With r²SCAN+D3(BJ), we obtain for Si2Sn in P3m1 a density of states within about 0.4 eV of the Fermi level of 0.073 states/eV per atom.
With rev-vdW-DF2, we obtain for a sheet of α-GeSe in Pnma (2 layers) (remark: doubtful) a cleavage energy of 0.47 J/m².
With revPBE, we obtain for the (001) surface plane of Ag2Pd in Immm (8.6 Å film) a computed band gap of 0.00 eV.
In experiments on SnO2 (P42/mnm), the electron affinity is 5 eV. Calculations on the (001) surface plane of rutile tin dioxide in P42/mnm (8.0 Å film) with PBE+D3 yield an electron affinity of 6.07 eV.